Sr2Fe3O3Se2 (Pbam) / DFT (r2SCAN) / F$_{vib}$(50 K) 38 meV atom⁻¹ / F$_{vib}$(100 K) 35 meV atom⁻¹ / F$_{vib}$(200 K) 19 meV atom⁻¹ / F$_{vib}$(298 K) -8 meV atom⁻¹ / F$_{vib}$(600 K) -131 meV atom⁻¹ / F$_{vib}$(1000 K) -353 meV atom⁻¹
trigonal SrAl$_{2}$Ge$_{2}$ (P$\bar{3}$m1) / DFT (r2SCAN) / F$_{vib}$(50 K) 35 meV atom⁻¹ / F$_{vib}$(100 K) 31 meV atom⁻¹ / F$_{vib}$(200 K) 14 meV atom⁻¹ / F$_{vib}$(298 K) -13 meV atom⁻¹ / F$_{vib}$(600 K) -139 meV atom⁻¹ / F$_{vib}$(1000 K) -366 meV atom⁻¹
MgCdTe2 (R3m) / r²SCAN+rVV10 / F$_{vib}$(50 K) 23 meV atom⁻¹ / F$_{vib}$(100 K) 15 meV atom⁻¹ / F$_{vib}$(200 K) -13 meV atom⁻¹ / F$_{vib}$(298 K) -52 meV atom⁻¹ / F$_{vib}$(600 K) -215 meV atom⁻¹ / F$_{vib}$(1000 K) -491 meV atom⁻¹
hexagonal EuCuAs (P6$_{3}$/mmc) / DFT (r2SCAN) / F$_{vib}$(50 K) 23 meV atom⁻¹ / F$_{vib}$(100 K) 18 meV atom⁻¹ / F$_{vib}$(200 K) -7 meV atom⁻¹ / F$_{vib}$(298 K) -43 meV atom⁻¹ / F$_{vib}$(600 K) -196 meV atom⁻¹ / F$_{vib}$(1000 K) -460 meV atom⁻¹